CdTeMoO6, 2D slab, +0.5% equibiaxial in-plane strain by LDA → IP 8.14 eV
GeBiSbTe4, 2D slab by WC (remark: doubtful) → IP 5.25 eV
cadmium diiodide, 2D slab, +3% equibiaxial in-plane strain by HSE06@PBE → IP 7.05 eV
Ba2SnGeSe4, sheet, on the lattice of Ba2SnGeS4 by LDA (remark: doubtful) → IP 3.06 eV
diantimony tritelluride, 2D slab by SCAN → IP 5.03 eV
cadmium dichloride, 2D slab, +2% equibiaxial in-plane strain by vdW-DF2 → IP 8.47 eV
GeSSe, 2D slab by LAK (remark: doubtful) → IP 6.56 eV
BiCdSe2Cl, 2D slab by PBE → IP 5.66 eV
SnScSbS4, 2D slab by PBEsol (remark: doubtful) → IP 5.22 eV
BiMnSbTe4, 2D slab by rSCAN → IP 4.93 eV
HgZnCl4, sheet, on the lattice of HgZnBr4 by LDA → IP 7.65 eV
Mo2SSe3, sheet by r²SCAN (remark: doubtful) → IP 5.48 eV